Calculated properties

Formula, Symmetry, Case, Method, Remark, Result
Hf2Ir, Fd-3m, "Nb substituting for Hf (6-fold site), 1 in 16", r²SCAN+SOC, -, density of states within about 0.4 eV of the Fermi level 0.776 states/eV per atom
Au (gold), "Fm3̄m, #225", "substitutional Ag (Ag(Au)), 12.5% Ag doping", HSE, -, density of states within about 0.4 eV of the Fermi level 0.257 states/eV per atom
PuPt2, Fd-3m, "Co substituting for Pt, 1 in 16", BEEF-vdW, doubtful, density of states within about 0.4 eV of the Fermi level 2.194 states/eV per atom; spin polarisation near the Fermi level 78.20 %; net spin moment of the cell 40.93 μB; largest spin moment on one atom 5.307 μB
PtNb₂Se₆, "C2/m, #12", "neutral Se monovacancy (V(Se)) (site 1 of 3), 27-atom host supercell", GGA-PBEsol, -, density of states within about 0.4 eV of the Fermi level 0.334 states/eV per atom
TcSi, P213, "neutral Si-on-Tc antisite, 32-atom cell", HSE, -, density of states within about 0.4 eV of the Fermi level 0.451 states/eV per atom
BaPtIrGe₂, "I4̄m2, #119", "neutral Ir monovacancy (V(Ir)), 25-atom host supercell", rev-vdW-DF2, -, density of states within about 0.4 eV of the Fermi level 0.433 states/eV per atom
SrRhGe₂Si, "I4mm, #107", -, r²SCAN, -, density of states within about 0.4 eV of the Fermi level 0.356 states/eV per atom
TiRu2NiAlSi, I4mm, -, r²SCAN, -, density of states within about 0.4 eV of the Fermi level 0.379 states/eV per atom; energy of mixing from TiRu2NiAl2 and TiRu2NiSi2 in the P4mm structure -33.18 meV/atom
SrEu₂Ag₆Si₆, "Fmmm, #69", -, GGA-PBEsol, -, density of states within about 0.4 eV of the Fermi level 1.129 states/eV per atom; spin polarisation near the Fermi level 75.29 %; largest spin moment on one atom 6.460 μB; energy of mixing from EuAg2Si2 and SrAg2Si2 in the I4/mmm structure 1.819 meV/atom
FeAl₃Si₂, "I4cm, #108", "neutral Al monovacancy (V(Al)) (9-fold site), 24-atom host supercell", AM05, -, density of states within about 0.4 eV of the Fermi level 0.358 states/eV per atom
Ca2Pd3Ag, R-3m, "neutral Ag-on-Pd antisite, 24-atom cell", r²SCAN, -, density of states within about 0.4 eV of the Fermi level 0.365 states/eV per atom
FePtMn2Ni4, Amm2, -, MVS, -, density of states within about 0.4 eV of the Fermi level 0.645 states/eV per atom; spin polarisation near the Fermi level -54.08 %; largest spin moment on one atom 3.627 μB
Zr₅N₅O₂, "C2/m, #12", "neutral N monovacancy (V(N)) (4-fold site), 36-atom host supercell", GGA-PBEsol, -, density of states within about 0.4 eV of the Fermi level 0.174 states/eV per atom
MgCoZn₁₂, "C2/m, #12", -, HISS, -, density of states within about 0.4 eV of the Fermi level 0.194 states/eV per atom
InGa₄P₂Sb₃, "Cm, #8", "substitutional As on the Sb site (As(Sb)) (next to 2 Ga and 2 In), site fraction 1/9", r²SCAN, "doubtful: the average over energy may be far from the value at the Fermi level itself, and can even change the other way", density of states within about 0.4 eV of the Fermi level 0.016 states/eV per atom
CaIr₂Zn₄, "I4/mmm, #139", "neutral Ca monovacancy (V(Ca)), 28-atom host supercell", r²SCAN+SOC, -, density of states within about 0.4 eV of the Fermi level 0.494 states/eV per atom
MoGeSi, "P4/nmm, #129", -, GGA-PBEsol, -, density of states within about 0.4 eV of the Fermi level 0.142 states/eV per atom
BaFe2C2, I4/mmm, "neutral Ba vacancy, 25-atom cell", SG4, -, density of states within about 0.4 eV of the Fermi level 0.705 states/eV per atom
TiTa2V3C3, P3m1, "W substituting for V (site 1 of 3), 1 in 12", HSEsol, -, density of states within about 0.4 eV of the Fermi level 0.331 states/eV per atom
Hf₃Zr₃NiSb₂, "P31m, #157", "neutral Sb monovacancy (V(Sb)), 27-atom host supercell", SOGGA, -, density of states within about 0.4 eV of the Fermi level 0.924 states/eV per atom
HfNb₂C₃, "P3̄m1, #164", "substitutional W on the Nb site (W(Nb)), site fraction 1/8", r²SCAN, -, density of states within about 0.4 eV of the Fermi level 0.296 states/eV per atom
Nb₂Cr₃Co, "R3̄m, #166", -, optB86b-vdW, -, density of states within about 0.4 eV of the Fermi level 1.377 states/eV per atom
beta1-Cu3Al, Fm-3m, "Ag substituting for Cu (next to 8 Cu), 1 in 24", r²SCAN+SOC, -, density of states within about 0.4 eV of the Fermi level 0.264 states/eV per atom
Sc4Zr2Al2SiC, I4/mmm, -, GGA-PBEsol, -, density of states within about 0.4 eV of the Fermi level 0.464 states/eV per atom; shear modulus (Hill average) 57.63 GPa; Young's modulus (Hill average) 143.3 GPa; highest zone-centre vibration of the computed cell 597.3 cm⁻¹; energy of mixing from Sc2ZrAlC and Sc2ZrAlSi in the P4/mmm structure -5.383 meV/atom; Poisson's ratio (Hill average) 0.243
Y₅Zr₃N₈, "R3̄m, #166", "substitutional Hf on the Zr site (Hf(Zr)), site fraction 1/6", GGA-PBEsol, -, density of states within about 0.4 eV of the Fermi level 0.205 states/eV per atom
Ti₃MoSi₄, "Cmc2₁, #36", "neutral Ti-on-Mo antisite (Ti(Mo)), 32-atom host supercell", HSE, -, density of states within about 0.4 eV of the Fermi level 0.415 states/eV per atom
AgCuNiSn, "R3̄m, #166", "neutral Sn monovacancy (V(Sn)) (next to 6 Cu and 2 Ni), 32-atom host supercell", HSEsol, -, density of states within about 0.4 eV of the Fermi level 0.294 states/eV per atom
Rh₂CuSi, "P4/mmm, #123", -, SG4, -, density of states within about 0.4 eV of the Fermi level 0.493 states/eV per atom
orthorhombic yttrium nickelate, -, "substitutional Cr on the Y site (Cr(Y)), site fraction 1/8", r²SCAN+rVV10, "doubtful: the cells may differ in a second way, such as a distortion that only some of them made, so their differences needn't come from the stated change", density of states within about 0.4 eV of the Fermi level 0.132 states/eV per atom; spin polarisation near the Fermi level 97.86 %
TiTaCr₄, "F4̄3m, #216", "substitutional Sc on the Ti site (Sc(Ti)), site fraction 1/4", r²SCAN, -, density of states within about 0.4 eV of the Fermi level 0.588 states/eV per atom
SrRuZnP, "P4/nmm, #129", "neutral Sr monovacancy (V(Sr)), 32-atom host supercell", GGA-PBEsol, -, density of states within about 0.4 eV of the Fermi level 0.479 states/eV per atom
C40 tantalum digermanide, -, "substitutional Na on the Ta site (Na(Ta)), 16.7% Na doping", HSE12s, -, density of states within about 0.4 eV of the Fermi level 0.276 states/eV per atom